DFT results

- baddeleyite-type HfO2, Mg_Hf–Sc_Hf, charge 0, spin 1/2, about C1 symmetry, nucleus: Hf with 7 O at 2.03 to 2.30 Å, 2.3 Å from the atom with the most spin: HSE06 (remark: the isotropic part lacks core polarization) smallest-magnitude principal value of the ¹⁷⁷Hf hyperfine tensor -4.32 MHz, intermediate-magnitude principal value of the ¹⁷⁷Hf hyperfine tensor -6.16 MHz, largest-magnitude principal value of the ¹⁷⁷Hf hyperfine tensor -6.46 MHz